With TPSS, we obtain for a neutral Si-on-Ru antisite (site 1 of 3) in Ta2Ru3Si2 (R3m) (28-atom cell) (remark: doubtful) a net magnetic moment of the simulation cell (spin only) of 0.018 μB.